Computed values

r2SCAN+rVV10 gives a free-standing (101) film of 6 cation layers cut from rutile (P42/mnm) GeO2 (2×1 cell, with 2 NH3 taken up on each face per 46 Å² cell) (remark: not checked against measurements) a mean cation–NH₂ bond distance for 2-fold coordinated NH₂ at the surface of 2.03 Å, an average q_Bader of surface NH₂ bound to 2 cations of -0.43 e, a ⟨d_M–NH₃⟩ for 1-coordinate surface NH₃ of 1.99 Å, an average net charge from Bader analysis of surface NH₃ coordinated to 1 metal center of 0.17 e, a mean cation–O bond length for 2-coordinate O at the surface of 1.82 Å and a Bader partial charge averaged over surface oxygen atoms bridging 2 cations of -1.27 e.